CdZn7S6Se2 [P3m1] was studied in PBEsol, where its E_form equals -0.7 eV atom⁻¹.